[r2SCAN] copper on the Al sublattice at the Σ5 (310)[001] symmetric tilt grain boundary in L1₂-ordered Al3Sc, 0.95 solute atoms per nm²: shortest Cu-Al distance = 2.55 Å, shortest Cu-Sc distance = 3.09 Å, expansion normal to the boundary, relative to the clean one = -0.05 Å
[r2SCAN] Cu-doped Σ5 (310)[001] symmetric tilt grain boundary in fcc Al, interstitial, 0.99 solute atoms per nm²: shortest Cu-Al distance = 2.43 Å, expansion normal to the boundary, relative to the clean one = 0.06 Å
[r2SCAN] RuAl (CsCl structure) Σ3 (112)[1-10] STGB containing Cu substituted for Ru, 2.29 solute atoms per nm²: shortest Cu-Al distance = 2.58 Å, shortest Cu-Ru distance = 2.60 Å, Bader charge of the Cu solute = -0.55 e, expansion normal to the boundary, relative to the clean one = -0.02 Å